First-principles data

[DFT-r2SCAN] ZnP2 (Pna21), at 600 K: cubic forces at classical thermal displacements percent of harmonic = 23, four phonon percent of heat carrying phonons scattering = 11, tunnelling percent of conductivity = 1
[r2SCAN+rVV10] Cs2Cr2USe6 (C2/m), at 300 K: cubic forces at classical thermal displacements percent of harmonic = 19, four phonon percent of heat carrying phonons scattering = 7, tunnelling percent of conductivity = 8
[DFT-r2SCAN] CrO8Sc2Te (Cmmm), for T = 300 K: cubic forces at classical thermal displacements percent of harmonic = 14, four phonon percent of heat carrying phonons scattering = 3, tunnelling percent of conductivity = 3
[r2SCAN+rVV10] Ba4Ga2S5Te2 (P4/mbm), for T = 300 K: cubic forces at classical thermal displacements percent of harmonic = 19, four phonon percent of heat carrying phonons scattering = 5, tunnelling percent of conductivity = 7
[r2SCAN+rVV10] PdSiSe3 (C2/m), at 600 K: cubic forces at classical thermal displacements percent of harmonic = 23, four phonon percent of heat carrying phonons scattering = 22, tunnelling percent of conductivity = 2
[DFT-r2SCAN] BaTeO4 (P21/c), at 600 K: cubic forces at classical thermal displacements percent of harmonic = 20, four phonon percent of heat carrying phonons scattering = 16, tunnelling percent of conductivity = 23
[r2SCAN+rVV10] Te2W (Pmn21), for T = 600 K: cubic forces at classical thermal displacements percent of harmonic = 21, four phonon percent of heat carrying phonons scattering = 4, tunnelling percent of conductivity = 1
[DFT-r2SCAN] InNbNi (F-43m), for T = 300 K: cubic forces at classical thermal displacements percent of harmonic = 13, four phonon percent of heat carrying phonons scattering = 4, tunnelling percent of conductivity = 1
[r2SCAN+U] FeO6RhSr3 (R-3c), for T = 600 K: cubic forces at classical thermal displacements percent of harmonic = 21, four phonon percent of heat carrying phonons scattering = 11, tunnelling percent of conductivity = 23
[DFT-r2SCAN] normal spinel Mg2O4Sn, for T = 600 K: cubic forces at classical thermal displacements percent of harmonic = 24, four phonon percent of heat carrying phonons scattering = 7, tunnelling percent of conductivity = 9
[DFT-r2SCAN] BaGeN4Y2 (Cmcm), for T = 300 K: cubic forces at classical thermal displacements percent of harmonic = 15, four phonon percent of heat carrying phonons scattering = 6, tunnelling percent of conductivity = 4
[DFT-r2SCAN] MnS14Si2Y6 (P3), for T = 300 K: cubic forces at classical thermal displacements percent of harmonic = 16, four phonon percent of heat carrying phonons scattering = 7, tunnelling percent of conductivity = 14
[DFT-r2SCAN] AgInO8W2 (P2/c), for T = 600 K: cubic forces at classical thermal displacements percent of harmonic = 20, four phonon percent of heat carrying phonons scattering = 16, tunnelling percent of conductivity = 38
[DFT-r2SCAN] MnRhSiTi (F-43m), for T = 300 K: cubic forces at classical thermal displacements percent of harmonic = 10, four phonon percent of heat carrying phonons scattering = 5, tunnelling percent of conductivity = 1
[DFT-r2SCAN] O7P2Sn (P21/c), for T = 600 K: cubic forces at classical thermal displacements percent of harmonic = 18, four phonon percent of heat carrying phonons scattering = 42, tunnelling percent of conductivity = 47
[DFT-r2SCAN] Nb2Pd3Se8 (Pbam), for T = 600 K: cubic forces at classical thermal displacements percent of harmonic = 23, four phonon percent of heat carrying phonons scattering = 13, tunnelling percent of conductivity = 3
[DFT-r2SCAN] CuIn4S8Sn (R3m), for T = 300 K: cubic forces at classical thermal displacements percent of harmonic = 21, four phonon percent of heat carrying phonons scattering = 11, tunnelling percent of conductivity = 10
[DFT-r2SCAN] Bi2Pt4Sb2Ti3 (I-42m), for T = 600 K: cubic forces at classical thermal displacements percent of harmonic = 22, four phonon percent of heat carrying phonons scattering = 8, tunnelling percent of conductivity = 2
[r2SCAN+U] Mg5NiO6 (C2/m), at 300 K: cubic forces at classical thermal displacements percent of harmonic = 13, four phonon percent of heat carrying phonons scattering = 6
[DFT-r2SCAN] CoS5U2 (C2/c), for T = 300 K: cubic forces at classical thermal displacements percent of harmonic = 18, four phonon percent of heat carrying phonons scattering = 16, tunnelling percent of conductivity = 22
[r2SCAN+rVV10] PSbSnZn (Cc), for T = 300 K: cubic forces at classical thermal displacements percent of harmonic = 18, four phonon percent of heat carrying phonons scattering = 13, tunnelling percent of conductivity = 0.00
[r2SCAN+rVV10] rock-salt BaSe, for T = 300 K: cubic forces at classical thermal displacements percent of harmonic = 19, four phonon percent of heat carrying phonons scattering = 18, tunnelling percent of conductivity = 0.00
[r2SCAN+rVV10] NbSe3 (P21/m), for T = 600 K: cubic forces at classical thermal displacements percent of harmonic = 21, four phonon percent of heat carrying phonons scattering = 7, tunnelling percent of conductivity = 10
[r2SCAN+rVV10] CaIn2Te4 (I422), for T = 300 K: cubic forces at classical thermal displacements percent of harmonic = 21, four phonon percent of heat carrying phonons scattering = 18, tunnelling percent of conductivity = 17
[DFT-r2SCAN] CuPPtS2 (Cmc21), for T = 300 K: cubic forces at classical thermal displacements percent of harmonic = 14, four phonon percent of heat carrying phonons scattering = 11, tunnelling percent of conductivity = 1
[DFT-r2SCAN] F2Gd2OSe (P63/m), for T = 600 K: cubic forces at classical thermal displacements percent of harmonic = 22, four phonon percent of heat carrying phonons scattering = 9, tunnelling percent of conductivity = 23
[DFT-r2SCAN] Ca3MoO6 (R-3), at 300 K: cubic forces at classical thermal displacements percent of harmonic = 16, four phonon percent of heat carrying phonons scattering = 3, tunnelling percent of conductivity = 8
[DFT-r2SCAN] pyrite-type MgSe2, for T = 300 K: cubic forces at classical thermal displacements percent of harmonic = 20, four phonon percent of heat carrying phonons scattering = 9, tunnelling percent of conductivity = 2
[DFT-r2SCAN] GdMoO4Cl (C2/m), at 300 K: cubic forces at classical thermal displacements percent of harmonic = 14, four phonon percent of heat carrying phonons scattering = 23, tunnelling percent of conductivity = 17